DFT results

titanium orthosilicate (TiSiO$_{4}$) (#3), uniaxial strain ε = +3% along [001] by DFT-PBEsol => maximum first-shell bond length around oxygen 1.809 Å, mean transverse strain ε$_{trans}$ -0.351 %
RuTiO$_{4}$ (#65) by MACE-MPA-0 (machine-learned potential) => E$_{f}$ -2.1 eV per atom